Simulation summary

Crystal, System, Functional, Remark, IR intensity per cell summed over both in-plane directions [km/mol]
"hydroxylated α-cristobalite SiO2(101) (single silanols, 4.9 OH/nm²)", "band of the rock of CH3 bonded to C (mixed with the skeletal bend at CH bonded to two C and O; the 5th highest in wavenumber of 5 such; 2 modes per cell) at the reacting site after the step O-H* + Hf(OiPr)4 → O-Hf(OiPr)3* + iPrOH, simulation cell of 1.6 nm²", DFT (PBEsol), "not checked against measurements; another conformer than in r2SCAN+rVV10; the product may have lower forms; less sure, as it couples to atoms that were held; rough, from few k-points", 17